According to DFT-r2SCAN, orthorhombic osmium diantimonide (space group Pnnm) has a ∂E$_g$/∂p of 3.7 meV/GPa, a calculated derivative of the band gap with respect to ln V of -0.50 eV, a calculated derivative of the smallest direct gap with respect to ln V of -1.51 eV and a hydrostatic bulk modulus of 137 GPa. According to DFT-r2SCAN, orthorhombic lithium barium yttrium sulfide LiBaYS$_3$ (space group Cmcm) has a C$_{11}$ of 112 GPa, a C$_{12}$ of 32.2 GPa, a C$_{13}$ of 26.9 GPa, a C$_{22}$ of 77.7 GPa, a C$_{23}$ of 29.3 GPa and a C$_{33}$ of 111 GPa. At the DFT-r2SCAN level, monoclinic intermetallic ZrZnIn (space group C2/m) shows a plasma frequency ω$_p$ of 3.88 eV, an RMS Fermi velocity of 4.80 ×10⁵ m/s, a product of resistivity and mean free path of 16.3 ×10⁻¹⁶ Ω m², a lowest free-carrier plasma energy of 3.25 eV, a largest intraband plasma frequency of 4.47 eV and a ρ × λ (best axis) of 12.4 ×10⁻¹⁶ Ω m². At the DFT-r2SCAN level, HfNi5P4 (space group Immm) shows a plasma frequency ω$_p$ of 3.86 eV, an RMS Fermi velocity of 3.93 ×10⁵ m/s, a product of resistivity and mean free path of 13.9 ×10⁻¹⁶ Ω m², a lowest free-carrier plasma energy of 2.75 eV, a largest intraband plasma frequency of 4.33 eV and a ρ × λ (best axis) of 11.0 ×10⁻¹⁶ Ω m². According to DFT-r2SCAN, LaCo8P5 (space group Pmmn) has an E$_f$ of -0.6 eV per atom. According to r²SCAN+U, Ce4SiBr6 (space group Pbam) has a ⟨V$_{Bader}$⟩(Ce) of 23.3 Å³, a ⟨V$_{Bader}$⟩(Si) of 34.6 Å³ and a ⟨V$_{Bader}$⟩(Br) of 40.6 Å³. According to DFT-r2SCAN, orthorhombic silver(II) sulfate (space group Pnma) has an EFG V$_{zz}$ (Ag) of -12.8 ×10²¹ V/m², an EFG asymmetry parameter η at the Ag site of 0.31, an EFG V$_{zz}$ (S) of -2.78 ×10²¹ V/m², an EFG asymmetry parameter η at the S site of 0.94, an absolute value of eQV_zz/h at the sulfur nucleus of 4.66 MHz and a highest zero-field quadrupole resonance frequency of the S nuclei of 2.65 MHz. According to DFT-r2SCAN, monoclinic PbGd$_2$Si$_2$S$_8$ (space group Cc) has an E$_f$ of -1.4 eV per atom. At the r²SCAN+rVV10 level, Ag2CuGeTe4 (space group I-4) shows a C$_{11}$ of 64.0 GPa, a C$_{12}$ of 49.3 GPa, a C$_{13}$ of 47.5 GPa, a C$_{33}$ of 59.5 GPa, a C$_{44}$ of 16.3 GPa and a C$_{66}$ of 20.0 GPa. At the DFT-r2SCAN level, Ti3CrGa2C2 (space group P3m1) shows a ⟨V$_{Bader}$⟩(Ti) of 9.5 Å³, a ⟨V$_{Bader}$⟩(Cr) of 10.2 Å³, a ⟨V$_{Bader}$⟩(Ga) of 20.6 Å³ and a ⟨V$_{Bader}$⟩(C) of 12.2 Å³. At the DFT-r2SCAN level, orthorhombic ordered Ta$_{1.5}$Nb$_{1.5}$Rh (space group Pmm2) shows a mean atoms-in-molecules (AIM) charge on Ta of 0.56 e, a mean atoms-in-molecules (AIM) charge on Nb of 0.65 e and a mean atoms-in-molecules (AIM) charge on Rh of -1.82 e. At the r²SCAN+rVV10 level, monoclinic rubidium terbium erbium telluride Rb$_2$TbErTe$_4$ (space group P2/m) shows an occupation n_4p per Rb atom of 6.0, a mean energy of the filled rubidium 4p states measured from the valence band edge of -11.24 eV, an occupation n_5d per Tb atom of 1.8, an occupation n_5d per Er atom of 1.8, an occupation n_5s per Te atom of 1.7 and a mean energy of the filled tellurium 5s states measured from the valence band edge of -10.11 eV. At the DFT-r2SCAN level, Nb6PdPt (space group I4/mmm) shows an interband part of Im ε(ω) at a photon energy of 0.5 eV of 102, an interband part of Im ε(ω) at a photon energy of 0.75 eV of 64, an interband part of Im ε(ω) at a photon energy of 1 eV of 59, an interband part of Im ε(ω) at a photon energy of 1.25 eV of 48, an interband part of Im ε(ω) at a photon energy of 1.5 eV of 47 and an interband part of Im ε(ω) at a photon energy of 2 eV of 33. At the DFT-r2SCAN level, rhombohedral intermetallic Ba$_2$IrPdGa$_6$ (space group R$\bar{3}$m) shows a DOS at E$_F$ of 0.47 per eV per atom. At the DFT-r2SCAN level, Na2BaSi4 (space group Ima2) shows a bulk modulus B of 29 GPa. According to r²SCAN+U, cubic yttrium copper cobalt oxide YCu$_3$Co$_4$O$_{12}$ (space group Im$\bar{3}$) has an EFG V$_{zz}$ (Y) of 0.00 ×10²¹ V/m², an EFG V$_{zz}$ (Cu) of -12.7 ×10²¹ V/m², an EFG asymmetry parameter η at the Cu site of 0.25, an absolute value of eQV_zz/h at the copper nucleus of 67.7 MHz, a highest zero-field quadrupole resonance frequency of the Cu nuclei of 34.2 MHz and an EFG V$_{zz}$ (Co) of -2.59 ×10²¹ V/m². According to r²SCAN+rVV10, monoclinic nickel indium zirconium telluride NiInZrTe$_3$ (space group P2$_1$/m) has an interband part of Im ε(ω) at a photon energy of 3 eV of 12 and an interband part of Im ε(ω) at a photon energy of 5 eV of 8.7. According to DFT-r2SCAN, tetragonal intermetallic Y$_2$MgZn$_4$Al$_3$ (space group P$\bar{4}$m2) has a plasma frequency ω$_p$ of 5.05 eV, an RMS Fermi velocity of 7.64 ×10⁵ m/s, a product of resistivity and mean free path of 15.5 ×10⁻¹⁶ Ω m², a lowest free-carrier plasma energy of 4.86 eV, a largest intraband plasma frequency of 5.15 eV and a ρ × λ (best axis) of 15.2 ×10⁻¹⁶ Ω m². At the DFT-r2SCAN level, cubic lead cadmium oxide PbCd$_6$O$_8$ (space group Fm$\bar{3}$m) shows an electron effective mass of 0.19 m_e. At the r²SCAN shifted to the HSE06 gap level, Th(TeO3)2 (space group P21/c) shows a long-wavelength refractive index of 2.01, an electronic part of the relative permittivity (ε$_{el}$) of 4.04, a real refractive index (589 nm) of 2.06, an optical birefringence (λ → ∞) of 0.078, a Δn at 589 nm of 0.087 and an Abbe number of 31. According to DFT-r2SCAN, rhombohedral Y$_8$As$_3$PS$_4$ (space group R$\bar{3}$m) has a resistivity × MFP, worst axis of 19.5 ×10⁻¹⁶ Ω m². According to DFT-r2SCAN, monoclinic intermetallic V$_2$Rh$_6$Ir (space group C2/m) has an E$_f$ of -0.3 eV per atom. According to DFT-r2SCAN, cubic magnesium tin nitride Mg$_6$Sn$_2$N (space group Fm$\bar{3}$m) has an EFG V$_{zz}$ (Mg) of -1.93 ×10²¹ V/m², an EFG asymmetry parameter η at the Mg site of 0.00, an absolute value of eQV_zz/h at the magnesium nucleus of 9.29 MHz, a highest zero-field quadrupole resonance frequency of the Mg nuclei of 2.79 MHz, an EFG V$_{zz}$ (Sn) of 0.00 ×10²¹ V/m² and an EFG V$_{zz}$ (N) of 0.00 ×10²¹ V/m². According to DFT-r2SCAN, tetragonal calcium iron aluminum boride CaFe$_2$Al$_2$B (space group P4/mmm) has an interband part of Im ε(ω) at a photon energy of 0.5 eV of 40, an interband part of Im ε(ω) at a photon energy of 0.75 eV of 33, an interband part of Im ε(ω) at a photon energy of 1 eV of 24, an interband part of Im ε(ω) at a photon energy of 1.25 eV of 20, an interband part of Im ε(ω) at a photon energy of 1.5 eV of 18 and an interband part of Im ε(ω) at a photon energy of 2 eV of 13. According to r²SCAN+rVV10, rhombohedral GdHIF (space group R$\bar{3}$m) has a distance to the convex hull of 41 meV atom⁻¹, an atomization energy per atom of 4.50 eV per atom, a theoretical density of 6.67 g/cm3 and a ΔE$_f$ with SOC of -2.252 eV per atom. According to DFT-r2SCAN, monoclinic intermetallic RhPdCu$_3$ (space group Cm) has an interband part of Im ε(ω) at a photon energy of 3 eV of 11 and an interband part of Im ε(ω) at a photon energy of 5 eV of 5.2. At the r²SCAN+rVV10 level, orthorhombic rubidium barium cadmium antimonide Rb$_2$BaCdSb$_2$ (space group Pmc2$_1$) shows an EFG V$_{zz}$ (Ba) of 5.09 ×10²¹ V/m², an EFG asymmetry parameter η at the Ba site of 0.13, an absolute value of eQV_zz/h at the barium nucleus of 29.0 MHz, a highest zero-field quadrupole resonance frequency of the Ba nuclei of 14.6 MHz, an EFG V$_{zz}$ (Cd) of -4.24 ×10²¹ V/m² and an EFG asymmetry parameter η at the Cd site of 0.77. At the DFT-r2SCAN level, tetragonal copper cadmium oxide Cu$_2$CdO$_4$ (space group I4$_1$/amd) shows a ∂E$_g$/∂p of -30.5 meV/GPa, a calculated derivative of the band gap with respect to ln V of 1.83 eV, a calculated derivative of the smallest direct gap with respect to ln V of 1.02 eV and a hydrostatic bulk modulus of 59.9 GPa. At the DFT-r2SCAN level, NiRh5In6 (space group P2/m) shows a mean atoms-in-molecules (AIM) charge on Ni of -0.26 e, a mean atoms-in-molecules (AIM) charge on Rh of -0.71 e and a mean atoms-in-molecules (AIM) charge on In of 0.63 e. According to DFT-r2SCAN, orthorhombic lutetium nickel telluride Lu$_7$Ni$_2$Te$_2$ (space group Imm2) has an interband part of Im ε(ω) at a photon energy of 0.5 eV of 44, an interband part of Im ε(ω) at a photon energy of 0.75 eV of 29, an interband part of Im ε(ω) at a photon energy of 1 eV of 23, an interband part of Im ε(ω) at a photon energy of 1.25 eV of 20, an interband part of Im ε(ω) at a photon energy of 1.5 eV of 20 and an interband part of Im ε(ω) at a photon energy of 2 eV of 13. According to DFT-r2SCAN, hexagonal intermetallic TaCr$_2$ (space group P6$_3$/mmc) has an intensity reflection coefficient at 450 nm of 64 %, an intensity reflection coefficient at 550 nm of 62 %, an intensity reflection coefficient at 633 nm of 61 % and an intensity reflection coefficient at 650 nm of 61 %. According to DFT-r2SCAN, rhombohedral sodium lead fluoride Na$_3$PbF$_6$ (space group R3) has an in-plane (ab) hole effective mass of 7.5 m_e and a m$_h$* (∥ c) of 5.8 m_e.